Simulation summary

r2SCAN predicts that Gd3ZnAlS7 (No. 173) (absolute temperature 600 K) has a cubic force at classical thermal amplitudes (% of harmonic) of 25, a percent 4-phonon contribution to τ⁻¹ of heat-carrying phonons of 14 and a percentage of lattice thermal conductivity from wave-like tunnelling of 32.
r²SCAN+rVV10 gives NiAs-type scandium monotelluride a vibrational free energy at 50 K of 27 meV per atom, a vibrational free energy at 100 K of 22 meV per atom, a vibrational free energy at 200 K of 1 meV per atom, a vibrational free energy at 298 K of -32 meV per atom, a vibrational free energy at 600 K of -176 meV per atom and a vibrational free energy at 1000 K of -426 meV per atom.
r2SCAN gives cubic CuIr$_2$S$_4$ a density of states at the Fermi level with spin-orbit coupling of 0.58 per eV per atom and an E$_{coh}$ with spin-orbit coupling of 4.56 eV/atom.
r2SCAN predicts that Sr$_2$RhF$_8$ (C2/m) has a Rh–F nearest-neighbor distance of 1.88 Å and a Sr–F nearest-neighbor distance of 2.39 Å.
r²SCAN+rVV10 predicts that Sr$_2$ZnBiAs (P2$_1$/m) has a vibrational free energy at 50 K of 19 meV per atom, a vibrational free energy at 100 K of 12 meV per atom, a vibrational free energy at 200 K of -17 meV per atom, a vibrational free energy at 298 K of -58 meV per atom, a vibrational free energy at 600 K of -226 meV per atom and a vibrational free energy at 1000 K of -510 meV per atom.
HSE06 + spin-orbit coupling predicts that holes in Hf$_2$ZrGeO$_8$ (I$\bar{4}$2m) has a thermoelectric power (TEP) at 600 K with doping of 1e+18 per cubic centimetre of 808 μV/K, a thermoelectric power (TEP) at 600 K with doping of 1e+19 per cubic centimetre of 610 μV/K, a thermoelectric power (TEP) at 600 K with doping of 1e+20 per cubic centimetre of 413 μV/K and a thermoelectric power (TEP) at 600 K with doping of 1e+21 per cubic centimetre of 227 μV/K.
PBEsol + spin-orbit coupling gives BaPdPtSb2 (I4/mmm) a phonon energy ħω below which 50% of the resistivity ρ(77 K) arises of 8.3 meV.
r²SCAN + spin-orbit coupling predicts that holes in Ba$_2$SrIn$_2$As$_4$ (C2/m) (remark: The undoped crystal's own electrons and holes change the coefficient by 10 μV/K or more up to 10¹⁸ per cm³ at 600 K and up to 10¹⁹ at 900 K, and the second set's often at heavier doping and lower temperature too. Those values, of which some even have their sign reversed, hang on the gap, and on giving electrons and holes the same relaxation time. r2SCAN usually makes a gap too narrow. HSE06 gives these bands a gap of 0.73 eV) has a thermoelectric power (TEP) at 600 K with doping of 1e+18 per cubic centimetre of 181 μV/K, a thermoelectric power (TEP) at 600 K with doping of 1e+19 per cubic centimetre of 389 μV/K, a thermoelectric power (TEP) at 600 K with doping of 1e+20 per cubic centimetre of 210 μV/K and a thermoelectric power (TEP) at 600 K with doping of 1e+21 per cubic centimetre of 74 μV/K.
r2SCAN predicts that Sc3GeS2 (Immm) has a maximum phonon frequency of 296 cm-1, a first moment of the normalized phonon density of states of 214 cm-1, a Debye temperature from the mean phonon frequency of 411 K, a largest frequency gap in the phonon band structure of 0 cm-1, a zero-point energy (ZPE) of 39.8 meV per atom and a c$_v$ at 298 K of 0.501 J/g·K.
r2SCAN gives barium vanadate chloride (P6$_3$/m) (T/K = 300) a 50% thermal conductivity accumulation frequency of 35 cm-1 and a 90% thermal conductivity accumulation frequency of 100 cm-1.
r2SCAN gives La2(CN2)NCl (Cmmm) (at 600 K) a phonon frequency below which 50% of the heat is carried for a grain size of 100 nm of 73 cm-1 and a phonon frequency below which 90% of the heat is carried for a grain size of 100 nm of 297 cm-1.
r2SCAN gives KNbS$_2$ (P6$_3$/mmc) (T/K = 300) a phonon thermal conductivity of 12 W/(m K), a lattice thermal conductivity κ$_l$ in the absence of isotopic disorder of 13 W/(m K), a κ$_L$ at 100 nm grain size of 7.9 W/(m K), a phonon thermal diffusivity of 6.8 mm²/s, a ρc_v of 1.83 MJ/(m³ K) and a heat-capacity-weighted phonon–phonon linewidth in per cent of frequency of 0.74.